Calculated properties

According to HSE12s+SOC, Ni2Cu2In5Bi intermetallic (space group P3m1) (on the lattice of Ni2Ag2In5Bi) has a DOS within ~0.2 eV of EF of 0.373 states/eV per atom. At the GAM level, HfMo5 intermetallic (space group Cmmm) shows a DOS within ~0.2 eV of EF of 0.477 states/eV per atom. According to HSE12s, Hf3Pd2Al3 intermetallic (space group P-62m) has a DOS within ~0.2 eV of EF of 0.461 states/eV per atom. According to DFT-r2SCAN, Au6Cd intermetallic (space group R-3) has a DOS within ~0.2 eV of EF of 0.255 states/eV per atom. According to DFT-HSE06, the yttrium iron cobalt carbide YFe2CoC (space group P4/mmm) has a DOS within ~0.2 eV of EF of 0.322 states/eV per atom, a spin polarization around the Fermi energy of -78.97 % and a largest atomic spin magnetic moment of 2.761 μ_B. According to DFT-HSE06, the calcium magnesium germanide Ca3MgGe6 (space group Pm) has a DOS within ~0.2 eV of EF of 0.102 states/eV per atom. According to GAM, the zirconium tantalum germanide Zr5TaGe4 (space group P4/m) (-2% biaxial strain in the (001) plane) (remark: doubtful: the k-mesh, or the interpolation on it, may be too coarse) has a DOS within ~0.2 eV of EF of 0.624 states/eV per atom. At the DFT-r2SCAN level, the gold cadmium telluride Au2CdTe2 (space group P21/m) shows a DOS within ~0.2 eV of EF of 0.380 states/eV per atom. At the SCAN+rVV10 level, Sc2IrCoGa4 intermetallic (space group Amm2) (-2% biaxial strain in the (001) plane) shows a DOS within ~0.2 eV of EF of 0.658 states/eV per atom. According to DFT-PBEsol, Ti4MoCo3 intermetallic (space group P4/mmm) has a DOS within ~0.2 eV of EF of 0.935 states/eV per atom. At the DFT (LDA) level, the magnesium cadmium mercury selenide MgCd2Hg2Se5 (space group C2/m) shows a DOS within ~0.2 eV of EF of 0.333 states/eV per atom. According to OFR2, the bismuth iron aluminum oxide Bi2FeAlO6 (space group P4/mmm) has a DOS within ~0.2 eV of EF of 0.363 states/eV per atom, a spin polarization around the Fermi energy of -95.02 % and a largest atomic spin magnetic moment of 0.870 μ_B. At the WC level, Ag9Li intermetallic (space group Pmmm) shows a DOS within ~0.2 eV of EF of 0.262 states/eV per atom. At the r2SCAN+rVV10 level, C2GeSi (space group R3m) (at 8 GPa) shows a DOS within ~0.2 eV of EF of 0.236 states/eV per atom. At the DFT-PBEsol level, TaV7 (space group I4/mmm) (at 8 GPa) shows a DOS within ~0.2 eV of EF of 1.621 states/eV per atom. According to DFT-PBEsol, B19 RhMo (space group Pmma) (+2.4% uniaxial strain along [100]) has a DOS within ~0.2 eV of EF of 0.773 states/eV per atom, a ⟨vF⟩ of 5.232 10⁵ m/s, an E(ε) − E(0) of 11.57 meV atom⁻¹ and a uniaxial stress (tension positive) of 10.53 GPa.